{"formula": "aqueous-phase ligand exchange [Fe(H2O)6]²⁺ + C3H3N2⁻ → [Fe(C3H4N2)(OH)(H2O)4]⁺ + H2O", "case": "ligand, in any protonation state: pyrazole", "xc": "r²SCAN-D4/SMD//B3LYP-D4 with no outer waters", "remark": "the same calculation in ωB97M-V/SMD missed its lab check; the method's mean absolute error on like measurements is 8.8 log units", "log10 of the binding constant at 25 °C": 15.5}
{"formula": "binding of the C5H7O2⁻ anion to [Ni(H2O)6]²⁺ yielding [Ni(C5H7O2)(H2O)4]⁺ + 2 H2O in water", "case": "ligand, in any protonation state: acetylacetonate", "xc": "r²SCAN-D4/SMD//B3LYP-D4 with no outer waters", "remark": "the same calculation in ωB97M-V/SMD missed its lab check; the method's mean absolute error on like measurements is 8.8 log units", "log10 of the binding constant at 25 °C": 17.2}
{"formula": "F⁻ coordination to aqueous [FeF3(H2O)3] forming [FeF4(H2O)2]⁻ with loss of H2O", "xc": "ωB97M-V/SMD//B3LYP-D4 with no outer waters", "remark": "this method missed its lab check; the method's mean absolute error on like measurements is 8.1 log units", "log10 of the binding constant at 25 °C": 15.8, "standard Gibbs energy of reaction at 25 °C [kJ/mol]": -90.0}
{"formula": "aqueous complexation reaction Cu(HO2)(H2O)4⁺ + HO2⁻ = Cu(HO2)2(H2O)3⁰ + H2O", "case": "ligand, in any protonation state: peroxide", "xc": "PBE0-D3(BJ)/SMD//B3LYP-D4 with 12 explicit outer waters", "remark": "the same calculation in ωB97M-V/SMD missed its lab check; the method's mean absolute error on like measurements is 2.2 log units", "log10 of the binding constant at 25 °C": 3.6}
{"formula": "aqueous-phase ligand exchange [Ga(C2H3O2)(H2O)5]²⁺ + C2H3O2⁻ → [Ga(C2H3O2)2(H2O)4]⁺ + H2O", "case": "ligand, in any protonation state: acetate", "xc": "DLPNO-CCSD(T)/CBS//B3LYP-D4 plus ωB97M-V/SMD solvation with no outer waters", "remark": "the same calculation in ωB97M-V/SMD missed its lab check; the method's mean absolute error on like measurements is 9.5 log units", "log10 of the binding constant at 25 °C": 12.5}
{"formula": "the aqueous equilibrium [Cu(NH3)5]²⁺ + NH3 ⇌ [Cu(NH3)6]²⁺", "xc": "ωB97M-V/SMD//B3LYP-D4 with no outer waters", "remark": "this method missed its lab check; the method's mean absolute error on like measurements is 8.1 log units", "log10 of the binding constant at 25 °C": -1.9, "standard Gibbs energy of reaction at 25 °C [kJ/mol]": 11.1}
{"formula": "the aqueous equilibrium [Ga(H2O)6]³⁺ + C2O4²⁻ ⇌ [Ga(C2O4)(H2O)4]⁺ + 2 H2O", "case": "ligand, in any protonation state: oxalate", "xc": "ωB97M-V/SMD//B3LYP-D4 with 12 explicit outer waters", "remark": "this method missed its lab check; the method's mean absolute error on like measurements is 1.8 log units", "log10 of the binding constant at 25 °C": 11.5, "standard Gibbs energy of reaction at 25 °C [kJ/mol]": -65.6}
{"formula": "aqueous-phase ligand exchange [Co(H2O)6]²⁺ + NCS⁻ → [Co(NCS)(H2O)5]⁺ + H2O", "case": "ligand, in any protonation state: thiocyanate", "xc": "r²SCAN-D4/SMD//B3LYP-D4 with no outer waters", "remark": "the same calculation in ωB97M-V/SMD missed its lab check; the method's mean absolute error on like measurements is 8.8 log units", "log10 of the binding constant at 25 °C": 7.0}
{"formula": "binding of the C3H3N2⁻ anion to [Cd(H2O)7]²⁺ yielding [Cd(C3H3N2)(H2O)5]⁺ + 2 H2O in water", "case": "ligand, in any protonation state: pyrazole", "xc": "ωB97M-V/SMD//B3LYP-D4 with 12 explicit outer waters plus a DLPNO-CCSD(T) correction found without them", "remark": "the same calculation in ωB97M-V/SMD missed its lab check; the method's mean absolute error on like measurements is 2.3 log units", "log10 of the binding constant at 25 °C": 7.7}
{"formula": "binding of C4H5NO4²⁻ to [Fe(H2O)6]³⁺ in water to give [Fe(C4H5NO4)(H2O)3]⁺ and 3 H2O", "case": "ligand, in any protonation state: L-aspartate", "xc": "ωB97M-V/C-PCM//B3LYP-D4 with no outer waters", "remark": "the same calculation in ωB97M-V/SMD missed its lab check", "log10 of the binding constant at 25 °C": 49.6}
{"formula": "aqueous-phase ligand exchange [Ba(H2O)9]²⁺ + HO2⁻ → [Ba(HO2)(H2O)8]⁺ + H2O", "case": "ligand, in any protonation state: peroxide", "xc": "ωB97M-V/SMD//B3LYP-D4 with 12 explicit outer waters", "remark": "this method missed its lab check; the method's mean absolute error on like measurements is 1.8 log units", "log10 of the binding constant at 25 °C": 1.0, "standard Gibbs energy of reaction at 25 °C [kJ/mol]": -5.6}
{"formula": "aqueous equilibrium [Al(H2O)6]³⁺ + C2H4O7P2⁴⁻ ⇌ [Al(C2H4O7P2)(H2O)4]⁻ + 2 H2O", "case": "ligand, in any protonation state: 1-hydroxyethane-1,1-diphosphonate", "xc": "ωB97M-V/SMD//B3LYP-D4 with 12 explicit outer waters", "remark": "this method missed its lab check; the method's mean absolute error on like measurements is 1.8 log units", "log10 of the binding constant at 25 °C": 21.2, "standard Gibbs energy of reaction at 25 °C [kJ/mol]": -121.2}
{"formula": "ligand exchange reaction [FeF2(H2O)4]⁺ + F⁻ → [FeF3(H2O)3] + H2O in water", "xc": "r²SCAN-D4/SMD//B3LYP-D4 with no outer waters", "remark": "the same calculation in ωB97M-V/SMD missed its lab check; the method's mean absolute error on like measurements is 8.8 log units", "log10 of the binding constant at 25 °C": 19.3}
{"formula": "aqueous-phase ligand exchange [Co(H2O)6]²⁺ + C2H2N3⁻ → [Co(C2H2N3)(H2O)5]⁺ + H2O", "case": "ligand, in any protonation state: 1,2,4-triazole", "xc": "PBE0-D3(BJ)/SMD//B3LYP-D4 with no outer waters", "remark": "the same calculation in ωB97M-V/SMD missed its lab check; the method's mean absolute error on like measurements is 8.8 log units", "log10 of the binding constant at 25 °C": 10.5}
{"formula": "complexation reaction [Cu(C3H4N2)(OH)] + C3H3N2⁻ → [Cu(C3H3N2)2]⁻ + H2O in water", "case": "ligand, in any protonation state: imidazole", "xc": "DLPNO-CCSD(T)/CBS//B3LYP-D4 plus ωB97M-V/SMD solvation with no outer waters", "remark": "the same calculation in ωB97M-V/SMD missed its lab check; the method's mean absolute error on like measurements is 9.5 log units", "log10 of the binding constant at 25 °C": 8.0}
{"formula": "binding of the C2H4NO2⁻ anion to [Al(C2H5NO2)(OH)(H2O)4]²⁺ yielding [Al(C2H4NO2)2(H2O)2]⁺ + 3 H2O in water", "case": "ligand, in any protonation state: glycinate", "xc": "r²SCAN-D4/SMD//B3LYP-D4 with 12 explicit outer waters", "remark": "the same calculation in ωB97M-V/SMD missed its lab check; the method's mean absolute error on like measurements is 1.9 log units", "log10 of the binding constant at 25 °C": 6.5}